Crystal	Case	Theory	Remark	Shortest edge of the pseudocubic cell [Å]	Middle edge of the pseudocubic cell [Å]	Longest edge of the pseudocubic cell [Å]
polar Pca2₁ phase of ZrO2 with 6.25 cat.% Gd and compensating vacancies on 1.56% of O sites	clamped to the polar phase's (111) plane at 0% biaxial strain, in its own lowest orientation, one quasi-random Zr30Gd2O63 cell	r²SCAN+rVV10	not checked against measurements	5.096	5.128	5.275